Simulation summary

CdBeS2 (cadmium beryllium sulfide) in #122 / r²SCAN / magnetic moment 0.00 μB per atom
L10 CuAu in P4/mmm / r²SCAN / magnetic moment 0.00 μB per atom
luzonite Ga0.75Al0.25As / r²SCAN / magnetic moment 0.00 μB per atom
Ni3MnTe4 (nickel manganese telluride) in #164 / r²SCAN / magnetic moment 0.41 μB per atom
Zr-Zn-Al compound Zr2Zn2Al in #139 / r²SCAN / magnetic moment 0.00 μB per atom
Sc-Ga compound ScGa in #63 / r²SCAN (remark: the magnetic order is undecided) / magnetic moment 0.10 μB per atom
Ni3FeSe4 in P-43m / r²SCAN / magnetic moment 0.01 μB per atom
ordered LiTa0.75Nb0.25O3 in #146 / r²SCAN / magnetic moment 0.00 μB per atom
Mn5Ge in Cmmm / r²SCAN (remark: the magnetic order is undecided) / magnetic moment 0.00 μB per atom
Sr-Au compound SrAu2 in #191 / r²SCAN / magnetic moment 0.00 μB per atom
Li-Th-Pt compound Li2ThPt2 in #166 / r²SCAN / magnetic moment 0.00 μB per atom
Al2Si2O7 in #15 / r²SCAN / magnetic moment 0.00 μB per atom
wurtzite-derived Mg2SbN3 in Cmc21 / r²SCAN / magnetic moment 0.00 μB per atom
Zr-In compound ZrIn3 in #139 / r²SCAN / magnetic moment 0.00 μB per atom
YTa2N4 in Pnma / r²SCAN / magnetic moment 0.00 μB per atom
Zn2SiO4 phase II / r²SCAN / magnetic moment 0.00 μB per atom
Hf3Si2 in P4/mbm / r²SCAN / magnetic moment 0.00 μB per atom
InZnAsTe in #160 / r²SCAN / magnetic moment 0.00 μB per atom
Ba6SbP3 in I-42d / r²SCAN / magnetic moment 0.00 μB per atom
La3MgBi5 in P63/mcm / r²SCAN+rVV10 / magnetic moment 0.00 μB per atom